Computed values

crystal & system & functional & remark & initial-state Zn 1s core-level binding energy shift relative to the Zn average in the defect-free film [eV] & initial-state zinc 1s core-electron binding energy minus that of the same atom without the defect [eV] \\
\hline
amorphous InGaZnO$_{4}$ (a-InGaZnO$_{4}$) & Zn atom (neighbours O at 1.89, 1.95, 2.01 and 2.04 Å; nearest metal In at 2.99 Å; 3.77 Å from the defect) at interstitial H (charge +1; as a hydroxyl; nearest metals Ga at 2.3 Å, In at 2.6 Å, Ga at 2.6 Å, Zn at 2.7 Å and Ga at 2.9 Å) & r²SCAN & not checked against measurements; a learned potential made the glass; without the cell's charged background, about 0.2 eV higher per unit of positive charge; with the core hole its sign may differ & -0.08 & 0.36 \\